Within r²SCAN, tetragonal Ru6CoSi7 [No. 123] is found to have an E_f of -0.6 eV atom⁻¹. trigonal ordered MoS0.5Te1.5 [No. 164] (P3m1 configuration, 14% heteroatomic pairs) was studied in rev-vdW-DF2, where its E_f equals -0.4 eV atom⁻¹. NbMo2Se4Te2 [P-6m2] (-0.8% uniaxial strain along [11-20]) was studied in r2SCAN+D3(BJ), where its total magnetic moment per atom equals 0.1 μB/atom. IrCo5Ni4 [P3m1] was studied in MACE-MPA-0 (machine-learned potential), where its lowest q = 0 optical phonon frequency ν_opt (minus sign if imaginary) equals 39.68 cm-1.